Computed values

## amorphous indium-zinc oxide (1:5 In:Zn), O atom (bonded to 1 In and 3 Zn; 3.01 Å from the defect) at interstitial H (charge -1; as a hydroxyl; nearest metals Zn at 2.4 Å, Zn at 2.4 Å, Zn at 2.5 Å, Zn at 2.6 Å and Zn at 2.6 Å)
HSE06 on r²SCAN geometries results
remark: such values missed their lab check; a learned potential made the glass; it may ionize in a larger cell; metals trap two of the electrons, and in HSE06 such forms are almost never as stable as charge +1; includes a lasting rearrangement of the glass
¹⁷O quadrupole coupling C_Q (eQV_zz/h): -2.53 MHz